First-principles data

1. reaction Ru(CH2CHCHCH2)(CO)3(g) + H2(g) → Ru(s) + 2 C2H4(g) + 3 CO(g): ωB97M-V with measured sublimation enthalpies (remark: this method missed its lab check) enthalpy change of the reaction at 298 K 1.19 eV
2. the gas-phase reaction InH2I → InH + HI: CCSD(T)//PBE0-D3(BJ) (remark: not checked against measurements) reaction enthalpy ΔHr at T = 298 K 138.3 kJ mol⁻¹
3. a-InGaZnO4 (cooling rate 270 K/ps), Ga atom (neighbours O at 1.82, 1.86, 1.89 and 1.93 Å; nearest metal Zn at 3.27 Å; 2.43 Å from the defect) at interstitial H (charge +1; as a hydroxyl; nearest metals Ga at 2.4 Å, In at 2.6 Å, In at 2.8 Å, Zn at 2.9 Å and Ga at 3.1 Å): LAK ΔSCF on r2SCAN geometries (remark: not checked against measurements; a learned potential made the glass; without the cell's charged background, about 0.2 eV higher per unit of positive charge) Ga 2p core-level shift (CLS) from the mean Ga binding energy in the pristine film 0.29 eV
4. diamond (C), oxygen substitutional next to a boron substitutional, charge +1, atom: O with 3 C at 1.63 Å and 1 B at 1.69 Å, part of the defect: r2SCAN ΔSCF (remark: such values missed their lab check) O 1s initial-state CLS vs. O_i (q = 0) 5.73 eV
5. gas-phase dissociative electron attachment e⁻ + TaO(OMe) → TaO + OCH3⁻: r2SCAN-D4//ωB97X-D3(BJ) (remark: not checked against measurements) minimum energy thermochemically required for the reaction at 0 K 3.25 eV
6. perovskite CaTiO3 with 1 Si for Ti in 8 formula units, stress-free, space group P-1: DD-PBE0 on r2SCAN+rVV10 geometries (remark: not checked against measurements) theoretical energy band gap 3.87 eV
7. TiN (space group Fm-3m), free-standing 0.64 nm thick (100) film, 3 atomic layers, with 5.6 O atoms/nm² adsorbed in an ordered layer on the top face, 300 K, current along [011]: DFT (r2SCAN) (remark: not checked against measurements; partly reconstructed from the ideal cut) ballistic conductance per unit width G/W 6.39 G₀/nm, ballistic electrical conductance divided by cross-section area 0.780 ×10¹⁵ S/m², ballistic conductance per unit area relative to bulk 0.620, CRTA conductivity divided by the bulk value at identical τ 0.502, ballistic conductance relative to the clean film along the same crystal direction 0.662
8. EtSH adsorbed on bare α-quartz SiO2(0001), closed by siloxane bridges, coverage 0.70 per nm², intact: CCSD(T)-corrected RPA+rSE//r2SCAN+rVV10 (remark: not checked against measurements) adsorbate binding energy Eb (more negative = stronger binding) -0.26 eV
9. amorphous oxide with a metal composition of In:Ga:Zn = 1:1:2, Ga atom (neighbours O at 1.85, 1.86 and 1.88 Å; H at 1.70 Å; nearest metal Ga at 3.14 Å; 1.7 Å from the defect) at an O vacancy holding one H (charge +1; as H on metal; the missing O was bonded to 2 Ga and 1 Zn; nearest metals Ga at 1.8 Å, Ga at 2.1 Å, Ga at 3.2 Å, Zn at 3.4 Å and Zn at 3.4 Å): HSE06 on r2SCAN geometries (remark: such values missed their lab check; a learned potential made the glass; includes a lasting rearrangement of the glass) gallium-71 quadrupolar coupling C_Q 17.2 MHz, quadrupolar asymmetry parameter ηQ 0.65
10. reaction Ru(CH3NC(CH3)NCH2)(Me-amd)* → Ru(Me-amd)* + CH3NC(CH3)NCH2* on Al-terminated RuAl(100), Me-amd: N,N'-dimethylacetamidinate: harmonic transition-state theory on rev-vdW-DF2 (remark: this method missed its lab check on barriers; the barrier may be far too high, as the path may not begin at the reactant's lowest pose) lg(k_fwd/s⁻¹) at 200 °C -1.6, lg(k_fwd/s⁻¹) at 300 °C 1.1, lg(k_fwd/s⁻¹) at 400 °C 3.0, log10 of the reverse rate coefficient in s⁻¹ per surface site at 300 °C, for unit coverages of the reacting species 4.4
11. TiCl4 adsorbed on bare Mo(110), coverage 0.89 per nm², intact: r2SCAN+rVV10 (remark: partly dissociated, with a bond stretched by over 18%; at best metastable, as a reacted form is lower in r2SCAN+rVV10) Bader net charge on the adsorbed molecule or its fragments -1.28 e, ΔΦ_ads -0.30 eV
12. dissociative ionization of gaseous Ga(OSiH3) by electron impact yielding Ga⁺ + SiH3O + 2 e⁻: PBE0-D3(BJ)//ωB97X-D3(BJ) (remark: not checked against measurements) minimum energy thermochemically required for the reaction at 0 K 10.90 eV
13. clean W(100), one impact of a neutral 25 eV He atom, incident along the normal, on a line that passes 1.41 Å from W at the top and 1.74 Å from W at the top, slab at 0 K, at the moment of the greatest force on the projectile: r2SCAN molecular dynamics (remark: one trajectory, not a mean) total force on the impinging particle 68.8 eV/Å, distance from the impinging particle to its closest tungsten neighbor 1.07 angstrom, depth of the impinging particle referenced to the topmost atom of the host (positive downwards) 0.82 angstrom, Ek(projectile) 4.62 eV
14. OSG network (SiCOH) of composition Si32C16O48H32 whose bridging units are 25% CH2, reaction Si-O + H2O → Si-OH + H-O of one molecule with one Si-O bond, at one 1.63 Å bond picked as typical, with the attacked Si bonded to 4 O, and the leaving O to 2 Si at an angle of 144° to the bond, with the molecule beside it, before it reacts: r2SCAN+rVV10 (remark: the glass is a bond-switching model) attacked-Si Bader charge 3.28 e, AIM charge on the departing oxygen atom -1.64 e, Bader charge of the oxygen from the molecule -1.24 e, atoms-in-molecules (AIM) net charge of the transferred hydrogen 0.62 e
15. amorphous Ga-Zn-O with Ga:Zn = 5:1, Ga atom (with a share of the trapped electrons; neighbours O at 1.91, 1.93 and 1.93 Å; nearest metal Zn at 2.54 Å; 1.61 Å from the defect) at an O vacancy (charge 0; the missing O was bonded to 2 Ga and 2 Zn; nearest metals Zn at 1.6 Å, Ga at 1.6 Å, Zn at 2.2 Å, Ga at 2.3 Å and Ga at 3.2 Å): DFT (r2SCAN) (remark: a learned potential made the glass) defect-induced increase in the s-electron population of the atom's sphere 0.16
16. reaction RuF5* + Si* → RuF4* + SiF* on Ru/Si-terminated CsCl-type RuSi(110): harmonic transition-state theory on r2SCAN+rVV10//rev-vdW-DF2 (remark: the same calculation in rev-vdW-DF2 missed its lab check on barriers; the barrier may be too low, as DFT didn't follow the whole path) log10(kf/s⁻¹) at 200 °C, per site at unit coverages 1.0, log10(kf/s⁻¹) at 300 °C, per site at unit coverages 2.6, log10(kf/s⁻¹) at 400 °C, per site at unit coverages 3.6, log10 of the reverse rate coefficient in s⁻¹ per surface site at 300 °C, for unit coverages of the reacting species -6.8